{"compound": "lead metasilicate", "space_group": "Pmmn", "experimental value": "PbSiO3 (phase not stated): formation enthalpy = -1145.7 kJ/mol (298 K)", "method": "HSE", "remark": "doubtful: it includes the strain energy of another functional's geometry", "ΔE_f [eV atom⁻¹]": -1.8}
{"compound": "Pt3Ir2Al intermetallic", "space_group": "Cmmm", "method": "SG4", "D(E) averaged from about 0.4 eV below to about 0.4 eV above E_F [states/eV per atom]": 1.006}
{"compound": "C4H9Sb7", "space_group": "P21/m", "method": "HSE06+D3(BJ)", "ΔE_f [eV atom⁻¹]": 0.3}
{"compound": "B3Sb2As", "space_group": "P3m1", "method": "rSCAN", "mean atomic volume [Å³ per atom]": 17}
{"compound": "AgCuO2 (silver copper oxide)", "space_group": "P21/c", "method": "PBEsol+DMFT", "largest persistent d-electron local moment in the paramagnet [Bohr magnetons]": 0.089, "maximum equal-time d-shell moment [Bohr magnetons]": 0.801, "mass enhancement factor": 1.111}
{"compound": "Pt5Ni7 intermetallic", "space_group": "P2", "method": "MACE-MPA-0 (machine-learned potential)", "B_0 [GPa]": 221}
{"compound": "Al3S4 (aluminum sulfide)", "space_group": "P-43m", "method": "GGA-PBEsol", "mean atomic volume [Å³ per atom]": 20}
{"compound": "Sm3S4 (samarium sulfide)", "space_group": "I-43d", "system": "same cell size and shape as La3S4", "method": "HISS", "magnetic moment [Bohr magnetons per atom]": 2.3}
{"compound": "CoV intermetallic", "space_group": "Pm-3m", "system": "under uniaxial strain of +1% in the [110] direction, other dimensions fixed", "method": "OFR2", "D(E) averaged from about 0.2 eV below to about 0.2 eV above E_F [states/eV per atom]": 0.709, "avg. Fermi velocity v_F [10⁵ m/s]": 2.809, "spin polarization near the Fermi level [%]": 71.62, "maximum site-projected spin moment [Bohr magnetons]": 1.312, "strain-induced change in total energy [meV per atom]": 0.968, "tension-positive uniaxial stress [GPa]": 3.461}
{"compound": "Pd3Ni7 intermetallic", "space_group": "C2/m", "method": "EAM (force field)", "VRH shear modulus G [GPa]": 56.21, "modulus of elasticity (Hill average) [GPa]": 149.9, "Poisson's ratio from the Hill-averaged bulk and shear moduli": 0.334, "longitudinal sound velocity v_l (polycrystalline) [km/s]": 4.771, "polycrystalline transverse sound velocity [km/s]": 2.384, "Debye temperature derived from elastic moduli [K]": 345.3}
{"compound": "La2GaAl2Sn intermetallic", "space_group": "Ama2", "method": "GGA-PBEsol", "mean atomic volume [Å³ per atom]": 25}
{"compound": "sodium indate", "space_group": "R-3m", "experimental value": "a = 3.235, c = 16.35 Å (CsCl2I type)", "method": "HSE", "lattice constant a [Å]": 3.242, "lattice parameter c [Å]": 16.41, "ρ [g/cc]": 5.662, "average nearest-neighbor distance ⟨d_NN⟩ [Å]": 2.263, "shortest O nearest-neighbour distance [Å]": 2.202, "largest O–ligand distance in the first coordination shell [Å]": 2.447}
{"compound": "VAu2 intermetallic", "space_group": "Cmcm", "system": "(010) biaxial strain, ε = +3.6%", "method": "HLE17", "calculated energy gap [eV]": 0.0}
{"compound": "LaYCu2O4", "space_group": "P-3m1", "method": "SCAN", "average electron effective mass [m₀]": 0.84}
{"compound": "RbKPb2P2 (rubidium potassium lead phosphide)", "space_group": "P3m1", "system": "same cell size and shape as RbKPb2As2", "method": "M06-SX", "calculated energy gap [eV]": 0.8}
{"compound": "Y5Cu4Ga intermetallic", "space_group": "P4/mmm", "system": "-1.2% strain applied along the [001] axis", "method": "GGA-PBEsol", "mean atomic volume [Å³ per atom]": 20}